| compound | symmetry | system | functional | result |
|---|---|---|---|---|
| orthorhombic Nb1 O8 Ru2 V1 | Immm | - | DFT-PBEsol | average distance d_avg from V to the 6 nearest atoms 1.906 angstrom |
| orthorhombic Nb1 P2 Ta1 | Imm2 | Ti_{Ta}, 20% Ti doping | DFT-PBE | calculated HOMO-LUMO gap 0.000 eV |